Calculated properties

| compound | case | functional | substitutional energy [eV] |
|---|---|---|---|
| clinopyroxene MgGeO₃ | S incorporated on the O sublattice (site 2 of 3), 1 of 24 replaced | PBEsol | 3.5 |